DFT results

PBEsol gives Cd_In (site 4 of 4) in a sheet of In4Se3S (Cd doping level: 25%) (remark: doubtful) an electron work function of 5.81 eV. PBE+D3(BJ) predicts that a two-dimensional structure of TiSSe (space group P3m1) (1 monolayer) has an energy of cleavage of 0.54 J m-2. PBEsol gives CsRb3Br2I2 (space group I4mm) a mh* (harmonic average over directions) of 1.098 m_0, a Hill-averaged shear modulus GH of 7.95 GPa, a Young's modulus (Voigt–Reuss–Hill average) of 20.23 GPa, a highest Γ-point phonon frequency of the simulation cell of 86.96 cm⁻¹, a mixing energy relative to Cs2BrI and Rb2BrI in the P4/mmm structure of 3.790 meV/atom and a Hill-averaged Poisson ratio of 0.273. CHGNet 0.3.0 (machine-learned potential) predicts that the (100) surface of In4GaAs5 (space group Imm2) (8.6 Å film) has a surface energy per unit area of 0.16 J m-2. PBE predicts that a neutral Si vacancy (site 3 of 3) in Ge7Si3 (space group R3m) (30-atom cell, Ge-rich) has a defect formation enthalpy ΔHf of 2.53 eV. PBEsol predicts that Cs_Rb in ScCdRbN2 (space group Pmm2) (1 out of 6) (remark: doubtful: it includes the strain energy of another functional's geometry) has a substitutional energy of -0.11 eV. PET-MAD-S 1.6+D3(BJ) (machine-learned potential) gives the (100) surface plane of InSc2Y2N5 (space group C2/m) (19.1 Å thin film) a surface energy per unit area of 3.52 J m-2. LDA gives Pt2VSi3 (space group Pmc2_1) a N(E) within ~0.4 eV of EF of 0.322 states/eV per atom.